Calculated properties

r2SCAN on HSE06 geometries gives S on Si's site next to a vacancy of Si in diamond cubic Si (space group Fd-3m) (charge -1, spin 1/2, about Cs symmetry, nucleus: Si with 4 Si at 2.36 Å, 4.09 Å from the atom with the most spin, mean of 2 alike) (remark: sensitive to the k-mesh) a site spin magnetisation (Voronoi-cell integration) of 0.017 electrons.